PBE0@PBE predicts that the As_Se defect in a sheet of Al2TeSe (1 out of 9) (remark: doubtful) has an ionization energy of 5.94 eV.
DFT-LDA predicts that a (001)-cut slab of SnO2 (stannic oxide) (thickness of about 8 Å, with substitution of the outermost Sn by Hf) has an ionization energy of 5.41 eV.
PBE+rVV10L gives a free-standing 2D crystal of MoWS3Se [Cm, #8] (2-layer stack) (remark: doubtful) an ionization energy of 5.66 eV.
PW91 gives the (101) surface of Bi2O2Se [I4/mmm] (7.4 Å film) an ionization energy of 4.53 eV. As measured, Bi2O2Se (I4/mmm) has an ionisation energy of 5.1 eV (n-type, valence band level).
HSE06@PBE gives a 3C-silicon carbide(110) slab (d_slab = 6.2 Å, hydrogen termination) an ionization energy of 5.78 eV.
DFT (PBE) gives an In3PAs2(11-20) slab [P3m1, #156] (4.3 Å slab) an ionization energy of 5.20 eV.
DFT-LDA gives a sheet of In5GaSe6 [Cm] (1 layer) (remark: doubtful) an ionization energy of 5.84 eV.
r2SCAN+D3(BJ)-ATM predicts that a free-standing 2D crystal of MoWSe4 [Pmmn, #59] (2-layer stack) has an ionization energy of 5.28 eV.
DFT (PBE) gives the (010) surface of Cd4S3Se [Cm] (6.4 Å film) an ionization energy of 6.00 eV.
PBE+D4 predicts that the (100) face of Na2TeO3 (disodium tellurite) [Pma2, #28] (21.2 Å slab) has an ionization energy of 4.05 eV.
r2SCAN meta-GGA predicts that a ZrHfS4(100) slab [I-4m2, #119] (10.1 Å slab) has an ionization energy of 6.33 eV.
PBE0@PBE predicts that a free-standing 2D crystal of BN (boron nitride) [P-6m2, #187] (3-layer stack) has an ionization energy of 6.97 eV.